Computed values

SOGGA run on Mg₅TiIr₆, thin film exposing the (001) face, about 13 Å thick ({110} on the underlying cubic axes), with Cd for the outermost Mg finished: vacuum work function = 4.27 eV
HSE run on Zr₅RuCo₄ in P4/mmm, (110) surface, 6.7 Å film (remark: doubtful) finished: vacuum work function = 3.99 eV
MS-PBEl run on Mg₃Si₂ in P4₃2₁2, (100) surface, 7.8 Å film finished: vacuum work function = 3.74 eV
BEEF-vdW run on corundum-type vanadium sesquioxide, (10-11) surface, 7.9 Å film (remark: doubtful) finished: vacuum work function = 4.43 eV [experiment: V2O3 (R-3c): work function 4.9 eV (average for clean surface)]
rev-vdW-DF2 run on FeB-type HfSi in Pnma, (001) surface, 7.8 Å film finished: vacuum work function = 4.30 eV
HSE run on Ta₃V₂C₅ in C2/m, (100) surface, 4.4 Å film finished: vacuum work function = 4.32 eV
r²SCAN run on YPdAuIn in F-43m, (110) surface, 4.8 Å film finished: vacuum work function = 3.59 eV
HSE run on CrPd₄ in I4/m, (110) surface, 12.9 Å film (remark: not the ground state) finished: vacuum work function = 4.77 eV
rev-vdW-DF2 run on PtGeTe in Pca21, (010) surface, 12.6 Å film (remark: doubtful) finished: vacuum work function = 5.08 eV
HSE run on La₅CS₄ in I4/m, (110) surface, 12.9 Å film finished: vacuum work function = 2.18 eV
GGA-PBEsol run on Ti₂Ni₃Cu₃ in R32, (10-10) surface, 3.9 Å film finished: vacuum work function = 4.12 eV
GGA-PBEsol run on ZrWMoS₆, neutral point defect Va_S (next to 1 Mo and 2 Zr) in a sheet, 27-atom cell finished: vacuum work function = 5.63 eV
TASK run on Pd₂AuCu₂ in C2/m, (001) surface, 12.9 Å film finished: vacuum work function = 3.98 eV
HISS run on HfZr₃CN₃ in P4mm, (110) surface, 4.6 Å film finished: vacuum work function = 2.22 eV
HSE run on NaO3 in Imm2, (010) surface, 8.1 Å film (remark: doubtful) finished: vacuum work function = 5.73 eV
BEEF-vdW run on SrPdP in P2₁3, (001) surface, 12.7 Å film finished: vacuum work function = 3.80 eV
GGA-PBEsol run on Y₃Co in Pnma, (100) surface, 3.4 Å film finished: vacuum work function = 2.83 eV
vdW-DF-cx run on Rh₂Co₃Ni in P3m1, (11-20) surface, 5.1 Å film finished: vacuum work function = 4.39 eV
GGA-PBEsol run on SrInN, thin film exposing the (100) face, about 10 Å thick (on the ordered crystal's own axes), with Tl for the outermost In finished: vacuum work function = 3.23 eV
GGA-PBEsol run on Mn₂Co in I4₁/amd, (001) surface, 10.4 Å film (remark: not the ground state; doubtful: the cells may be in different spin or electronic states, so their differences needn't come from the stated change) finished: vacuum work function = 4.64 eV
optPBE-vdW run on Nb₂W, thin film exposing the (001) face, about 10 Å thick, with Si for the outermost Nb finished: vacuum work function = 4.75 eV
GGA-PBEsol run on Nb₅Ni in Cmmm, (100) surface, 9.1 Å film finished: vacuum work function = 4.43 eV
r²SCAN run on SrAg₂Zn in R3m, (11-20) surface, 4.5 Å film finished: vacuum work function = 3.48 eV
vdW-DF2 run on NiAu2Zn2 in C2/m, (001) surface, 15.9 Å film finished: vacuum work function = 4.74 eV
GGA-PBEsol run on Mg₂Pd₃Sb in P-3m1, (10-10) surface, 7.8 Å film finished: vacuum work function = 4.27 eV
GGA-PBEsol run on NiCuAl3 in R3m, (11-20) surface, 6.9 Å film finished: vacuum work function = 4.32 eV
r²SCAN run on Y₂Al in Pnma, (001) surface, 4.7 Å film finished: vacuum work function = 3.10 eV
r²SCAN run on WPt₄Cu₃ in I4/mmm, (100) surface, 7.8 Å film finished: vacuum work function = 5.14 eV
HSE run on Ti₆C₃O₂ in C2/m, (110) surface, 8.7 Å film finished: vacuum work function = 3.06 eV
vdW-DF-cx run on SrNi2Si2N in I4/mmm, (100) surface, 9.5 Å film finished: vacuum work function = 3.66 eV
HSE run on La₆GeTe₃S₂ in C2/m, (010) surface, 6.4 Å film finished: vacuum work function = 2.46 eV
HSE run on Fe2Hf3Si4 in C2/m, (010) surface, 5.8 Å film finished: vacuum work function = 4.36 eV